Calculations on the reaction SiH2I2 → SiH2I* + I* (opening one of the surface's Si-Si bonds) on H-terminated Si(100)-(2×1), one H per surface dimer atom (1.18 nm² cell) with r²SCAN+rVV10 yield a Si-Si separation at the saddle point (bond formed in the reaction) of 3.08 Å, an I–Si separation at the saddle point for the bond that forms of 2.71 Å, a dTS(Si–I) of the bond cleaved in the reaction of 3.28 Å, a Si-Si distance at the transition state, for a bond that the reaction breaks of 2.61 Å and a TS imaginary frequency (lower bound) of 36 cm-1.